Computed values

CuAuSn(001) slab (space group #139), 12.8 Å thick film by SevenNet-l3i5 (machine-learned potential) => surface energy 0.47 J/m^2
D019 WIr3 (space group P63/mmc), (0001) surface, 11.0 Å film by DFT-PBEsol => surface energy 2.95 J/m^2
B4 magnesium selenide(11-20) slab, 10.5 Å thick film by PBEsol+D3 (remark: doubtful: it includes the strain energy of another functional's geometry) => surface energy 0.62 J/m^2
VWMoSi6(100) slab (space group #42), 4.5 Å thick film by r2SCAN+SOC (remark: doubtful: it includes the strain energy of another functional's geometry) => surface energy 2.19 J/m^2
Pb4SnS3Te2 (space group I4mm), (010) surface, 12.5 Å film by PET-OMAD-S (machine-learned potential) => surface energy 0.15 J/m^2
vanadium monoselenide(11-20) slab (space group #194), 3.6 Å thick film by PW91 (remark: not the ground state; doubtful: it includes the strain energy of another functional's geometry) => surface energy 0.22 J/m^2
Ta5NbN6 (space group P-62m), (10-10) surface, 4.5 Å film by DFT-r2SCAN (remark: doubtful: it includes the strain energy of another functional's geometry) => surface energy 3.59 J/m^2
brannerite-type cadmium metavanadate(010) slab, 3.5 Å thick film by PET-OMat-S (machine-learned potential) => surface energy 0.46 J/m^2
NaBiSSe (space group Pmn21), (100) surface, 6.3 Å film by DFT-PBE => surface energy 0.17 J/m^2
CrB-type calcium monosilicide(001) slab, 13.5 Å thick film by PET-MAD-S 1.6 (machine-learned potential) => surface energy 0.91 J/m^2
PbSb2O6 (space group P-31m), (11-20) surface, 10.8 Å film by SevenNet-l3i5 (machine-learned potential) => surface energy 0.90 J/m^2
Ga3Al2AsSb4 (space group Cm), (010) surface, 6.4 Å film by DFT-PBEsol => surface energy 0.63 J/m^2